DFT results

compound; space group; functional; Zr-4d N(EF) per eV per Zr atom; Si-3p N(EF) per eV per Si atom
ZrSi2; #70; r2SCAN; 0.57; 0.15